Calculated properties

Q: What does GGA-PBEsol give for InAg2Tm [#225]?
A: The bulk modulus B0 is 76 GPa.

Q: What does PET-OMAD-S+D3(BJ) (machine-learned potential) give for Bi2SSeTe [R3m]?
A: The bulk modulus B0 is 47 GPa.

Task: estimate the GGA-PBE result for HfNb3C2N2 [P-6m2].
Answer: bulk modulus B0 287 GPa

Q: What does DFT-LDA give for α-cristobalite-like CO2 [#92]?
A: The bulk modulus B0 is 145 GPa.
Experimentally, CO2 (I, Pa-3) has a bulk modulus of 6 GPa (high-pressure phase, zero-pressure value).